Simulation summary

Formula; Space group; Method; Result
TaNb2HfO8; Pmmm; SevenNet-0 (machine-learned potential); "shear modulus (Hill average) 55.86 GPa; Young's modulus (Hill average) 153.7 GPa; highest zone-centre vibration of the computed cell 618.3 cm⁻¹; Poisson's ratio (Hill average) 0.376; longitudinal speed of sound in a polycrystal 6.108 km/s; transverse speed of sound in a polycrystal 2.724 km/s"
BaSiO3; R-3m; SevenNet-0 (machine-learned potential); "shear modulus (Hill average) 69.20 GPa; Young's modulus (Hill average) 174.9 GPa; elastic constant C11 210.3 GPa; elastic constant C12 90.32 GPa; elastic constant C13 42.03 GPa; elastic constant C33 352.8 GPa"
Co3Pd3HfGe4; Pm; PET-OMat-S (machine-learned potential); "shear modulus (Hill average) 52.72 GPa; Young's modulus (Hill average) 141.9 GPa; highest zone-centre vibration of the computed cell 304.9 cm⁻¹; energy of mixing from Co6HfGe4 and Pd6HfGe4 in the P-6m2 structure 40.05 meV/atom; Poisson's ratio (Hill average) 0.346; longitudinal speed of sound in a polycrystal 4.757 km/s"
TiPtCu2; P2_1/m; PET-OMat-S (machine-learned potential); "shear modulus (Hill average) 63.25 GPa; Young's modulus (Hill average) 167.6 GPa; Poisson's ratio (Hill average) 0.325; longitudinal speed of sound in a polycrystal 4.694 km/s; transverse speed of sound in a polycrystal 2.389 km/s; elastic Debye temperature 331.8 K"
In2GaSb3; Imm2; DFT (PBEsol); "shear modulus (Hill average) 23.19 GPa; Young's modulus (Hill average) 59.43 GPa; Poisson's ratio (Hill average) 0.281; Vickers hardness (empirical estimate) 3.501 GPa; longitudinal speed of sound in a polycrystal 3.672 km/s; transverse speed of sound in a polycrystal 2.025 km/s"
Cd3Hg2SeS4; Imm2; PET-MAD-S 1.6 (machine-learned potential); "shear modulus (Hill average) 13.91 GPa; Young's modulus (Hill average) 38.47 GPa; highest zone-centre vibration of the computed cell 274.4 cm⁻¹; energy of mixing from Cd3Hg2Se5 and Cd3Hg2S5 in the Imm2 structure 8.724 meV/atom; Poisson's ratio (Hill average) 0.383; longitudinal speed of sound in a polycrystal 3.511 km/s"
LaAu3Al3; Pmmn; PET-OMat-S (machine-learned potential); "shear modulus (Hill average) 29.83 GPa; Young's modulus (Hill average) 80.96 GPa; Poisson's ratio (Hill average) 0.357; longitudinal speed of sound in a polycrystal 3.713 km/s; transverse speed of sound in a polycrystal 1.751 km/s; elastic Debye temperature 216.9 K"
Pd2ZnSi2; C2/m; PET-OMAD-S (machine-learned potential); "shear modulus (Hill average) 43.83 GPa; Young's modulus (Hill average) 118.4 GPa; Poisson's ratio (Hill average) 0.350; longitudinal speed of sound in a polycrystal 5.191 km/s; transverse speed of sound in a polycrystal 2.491 km/s; elastic Debye temperature 332.9 K"
Ca2Ni2Ga3; C2/m; MACE-MPA-0 (machine-learned potential); "shear modulus (Hill average) 33.87 GPa; Young's modulus (Hill average) 84.83 GPa; Poisson's ratio (Hill average) 0.252; longitudinal speed of sound in a polycrystal 4.436 km/s; transverse speed of sound in a polycrystal 2.554 km/s; elastic Debye temperature 318.8 K"
ScHf2NiCu2Al3; Amm2; MACE-MPA-0 (machine-learned potential); "shear modulus (Hill average) 57.60 GPa; Young's modulus (Hill average) 147.8 GPa; Poisson's ratio (Hill average) 0.283; longitudinal speed of sound in a polycrystal 5.011 km/s; transverse speed of sound in a polycrystal 2.756 km/s; elastic Debye temperature 360.9 K"
Au3Ag2In2; C2/m; MACE-MPA-0 (machine-learned potential); "shear modulus (Hill average) 12.31 GPa; Young's modulus (Hill average) 34.69 GPa; Poisson's ratio (Hill average) 0.409; longitudinal speed of sound in a polycrystal 2.568 km/s; transverse speed of sound in a polycrystal 1.006 km/s; elastic Debye temperature 124.6 K"
Ag4TiTe4; I-42m; PET-OMat-S (machine-learned potential); "shear modulus (Hill average) 12.48 GPa; Young's modulus (Hill average) 33.36 GPa; elastic constant C11 47.77 GPa; elastic constant C12 26.02 GPa; elastic constant C13 27.95 GPa; elastic constant C33 47.23 GPa"
HfTa2Zr3GaBi2; Amm2; MACE-MPA-0 (machine-learned potential); "shear modulus (Hill average) 49.04 GPa; Young's modulus (Hill average) 127.8 GPa; highest zone-centre vibration of the computed cell 238.1 cm⁻¹; energy of mixing from Hf3Zr3GaBi2 and Ta3Zr3GaBi2 in the P-62m structure 3.819 meV/atom; Poisson's ratio (Hill average) 0.303; longitudinal speed of sound in a polycrystal 3.918 km/s"
ZnCd2In3P3Se3; Cm; DFT (r2SCAN); "shear modulus (Hill average) 26.55 GPa; Young's modulus (Hill average) 69.74 GPa; highest zone-centre vibration of the computed cell 347.6 cm⁻¹; Poisson's ratio (Hill average) 0.313; longitudinal speed of sound in a polycrystal 4.370 km/s; transverse speed of sound in a polycrystal 2.278 km/s"
SrScAu2Zn2; C2/m; SevenNet-l3i5 (machine-learned potential); "shear modulus (Hill average) 15.23 GPa; Young's modulus (Hill average) 41.95 GPa; elastic constant C11 101.8 GPa; elastic constant C12 71.88 GPa; elastic constant C13 33.30 GPa; elastic constant C33 64.23 GPa"
VMo2B2; P4/mbm; PET-OMAD-S (machine-learned potential); "shear modulus (Hill average) 180.5 GPa; Young's modulus (Hill average) 444.8 GPa; elastic constant C11 511.0 GPa; elastic constant C12 151.6 GPa; elastic constant C13 165.2 GPa; elastic constant C33 502.1 GPa"